DFT results

| Compound | Theory | Remark | Ec − EF at the interface [eV] | EF − Ev at the interface [eV] | experiment |
|---|---|---|---|---|---|
| hexagonal zirconium (0001)/cubic SiGe (110) interface | r2SCAN+rVV10 with HSE06 band edges | this method failed a lab check: a barrier's change between two metals on one substrate | 0.612 | 0.397 | - |
| C15 LuIr2 (111)/hexagonal molybdenum disulfide (0001) interface | r2SCAN+rVV10 with HSE06 band edges | this method failed a lab check: a barrier's change between two metals on one substrate | 0.495 | 0.951 | - |
| hexagonal lanthanum (0001)/rhombohedral antimony triiodide (0001) interface | r2SCAN+rVV10 with HSE06 band edges | this method failed a lab check: a barrier's change between two metals on one substrate | 0.217 | 1.97 | - |
| InAlAs2 (001) with an Y3Si5 overlayer | r2SCAN with HSE06 band edges | this method failed a lab check: a barrier's change between two contacts on one III–V crystal; this method failed a lab check: a barrier's change between two nitrides or other such compounds on Si or Ge | 0.719 | 0.641 | - |
| AlGaAs2 (110) with an iron overlayer | r2SCAN with HSE06 band edges | this method failed a lab check: a barrier's change between two contacts on one III–V crystal; this method failed a lab check: a barrier's change between two nitrides or other such compounds on Si or Ge | 0.633 | 1.11 | - |
| Cmcm ScGe(010) on Amm2 SrNb6O16(010) | r2SCAN+rVV10 with HSE06 band edges | this method failed a lab check: a barrier's change between two metals on one substrate | 0.0334 | 3.11 | - |
| I4/mmm Gd2BiO2(001) on Pm-3m SrTiO3(100) | r2SCAN+rVV10 with HSE06 band edges | this method failed a lab check: a barrier's change between two metals on one substrate; 4f levels left out | 0.00534 | 3.33 | - |
| fcc gold (111)/orthorhombic silver metasilicate (010) interface | r2SCAN+rVV10 with HSE06 band edges | this method failed a lab check: a barrier's change between two metals on one substrate | 0.478 | 1.54 | - |
| AlB2-type ytterbium disilicide (11-20)/hexagonal cadmium selenide (10-10) interface | r2SCAN+rVV10 with HSE06 band edges | this method failed a lab check: a barrier's change between two metals on one substrate | 0.402 | 1.06 | - |
| ZrGe2 on Ga2AsSb(110) | r2SCAN with HSE06 band edges | this method failed a lab check: a barrier's change between two contacts on one III–V crystal; this method failed a lab check: a barrier's change between two nitrides or other such compounds on Si or Ge | 0.0615 | 0.350 | - |
| Cmcm Nb2B3(010) on P213 RuSi(110) | r2SCAN+rVV10 with HSE06 band edges | this method failed a lab check: a barrier's change between two metals on one substrate | 0.440 | 0.257 | - |
| C15 NdMg2 (100)/cubic aluminum phosphide (100) interface | r2SCAN+rVV10 with HSE06 band edges | this method failed a lab check: a barrier's change between two metals on one substrate; 4f levels left out | 0.470 | 1.79 | - |
| rhombohedral Ti5Al2C3 (0001)/cubic strontium sulfide (100) interface | r2SCAN+rVV10 with HSE06 band edges | this method failed a lab check: a barrier's change between two metals on one substrate | 0.0471 | 3.37 | - |
| InAlAs2 (001) with an yttrium overlayer | r2SCAN with HSE06 band edges | this method failed a lab check: a barrier's change between two contacts on one III–V crystal; this method failed a lab check: a barrier's change between two nitrides or other such compounds on Si or Ge | 0.345 | 1.01 | - |
| trigonal tantalum hemicarbide (10-10)/orthorhombic lanthanum yttrium oxide (110) interface | r2SCAN+rVV10 with HSE06 band edges | this method failed a lab check: a barrier's change between two metals on one substrate | 2.16 | 4.19 | - |
| Pm-3m RuAl(100) on Amm2 La4O4Se3(100) | r2SCAN+rVV10 with HSE06 band edges | this method failed a lab check: a barrier's change between two metals on one substrate | 1.07 | 1.16 | - |
| Ga2AsP (001) with a PdIn overlayer | r2SCAN with HSE06 band edges | this method failed a lab check: a barrier's change between two contacts on one III–V crystal; this method failed a lab check: a barrier's change between two nitrides or other such compounds on Si or Ge | 1.14 | 0.667 | - |
| Fm-3m Ir(111) on P-3m1 BaMg2As2(0001) | r2SCAN+rVV10 with HSE06 band edges | this method failed a lab check: a barrier's change between two metals on one substrate | 0.356 | 1.22 | - |
| fcc nickel (110)/cubic cadmium sulfide (110) interface | r2SCAN+rVV10 with HSE06 band edges | this method failed a lab check: a barrier's change between two metals on one substrate | -0.0564 | 2.17 | Ni on CdS: Schottky barrier for electrons = 0.45 eV (300 K, vacuum cleaved, photoresponse) |
| monolayer α-In2Se3 (octahedral In down) on WSi2(110) | r2SCAN+rVV10 with HSE06 band edges | the sheet didn't stay whole; this method failed a lab check: a barrier's change between two contacts, against spectra | -0.558 | 2.10 | - |
| hexagonal ruthenium (0001)/orthorhombic barium bromide (001) interface | r2SCAN+rVV10 with HSE06 band edges | this method failed a lab check: a barrier's change between two metals on one substrate | 1.89 | 3.31 | - |
| cubic scandium antimonide (100)/tetragonal tin dioxide (110) interface | r2SCAN+rVV10 with HSE06 band edges | this method failed a lab check: a barrier's change between two metals on one substrate | -0.497 | 3.35 | - |
| cubic TiIr3 (110)/α-BaCu2S2 (100) interface | r2SCAN+rVV10 with HSE06 band edges | this method failed a lab check: a barrier's change between two metals on one substrate | 1.21 | 0.826 | - |
| CsCl-type HoHg (110)/rhombohedral iridium trifluoride (01-12) interface | r2SCAN+rVV10 with HSE06 band edges | this method failed a lab check: a barrier's change between two metals on one substrate; 4f levels left out | 1.92 | 1.31 | - |